Simulation summary

Crystal & Theory & Energy from the start [eV] \\
\hline
Si(001) surface with an additional 1 Al and 2 O (configuration 31818a) & PBEsol & -2.17 \\